Simulation summary

C6H12Cl6N8O2P6 (P-1) by r2SCAN+rVV10 shifted to the HSE06 gap => onset of direct absorption at 1 per μm 5.57 eV, computed onset above band gap 0.05 eV, onset of direct absorption at 10 per μm 6.74 eV, direct absorption at 589 nm 0.00 per μm, efficiency of an ideal solar cell 0.5 μm thick by direct absorption 0.0 %
BaMg3TiN4 (Cm) by r²SCAN => mean Bader charge (Ba) 1.37 e, mean Bader charge (Mg) 1.68 e, mean Bader charge (Ti) 1.95 e, mean Bader charge (N) -2.09 e
ScHfCo4 (F-43m) by r²SCAN => absorption of a small sphere in water (400 to 700 nm) 12 μm²/μm³, absorption of a small sphere in water (700 to 1350 nm) 3.6 μm²/μm³
BaAlSiH (P3m1) by r²SCAN => electron mass (in the ab plane) 0.31 m_e, electron mass (along c) 1.3 m_e